Computed values

Crystal; Space group; System; Theory; Work function Φ [eV]
VMnB3; Cmcm; (111) surface; r²SCAN; 4.71